[PBEsol] Sn₂Eu₃Se₂Te₃ (C2/m), with the lattice vectors of Cd₃Sn₂Se₂Te₃: net magnetic moment μ = 2.10 μB/atom
[EAM (force field)] Co-Cu compound CoCu₈ (I4/mmm) (remark: without LO-TO splitting): highest phonon wavenumber at q = 0 (without LO–TO splitting) = 246 cm⁻¹
[PET-OMAD-S+D3(BJ) (machine-learned potential)] copper cadmium indium selenide CuCd₂InSe₄ (I4̄2m): formation energy per atom = -0.40 eV/atom
[rMS-RPBEl] GeSiC₃ (Imm2): electronic density of states near the Fermi level (within about 0.2 eV) = 0.075 states/eV per atom
[PET-OMat-S+D3(BJ) (machine-learned potential)] C5H10N2Te2 (C2/c), at 6 GPa: mean atomic volume = 8.3 Å^3/atom
[PBEsol] La-Ag-Al-Pb compound LaAg₂AlPb (I4₁/amd) (remark: doubtful): energy difference ΔE with respect to the P4/mmm ordered configuration = -23.59 meV atom⁻¹
[SevenNet-l3i5 (machine-learned potential)] V₂Zr₂C₃N (R3̄m): formation energy per atom = -0.69 eV/atom
[LDA] V-Ni compound VNi₃ (P6₃/mmc), with the lattice vectors of VCu₃: electronic density of states near the Fermi level (within about 0.2 eV) = 1.164 states/eV per atom, largest atomic spin magnetic moment = 0.000 μB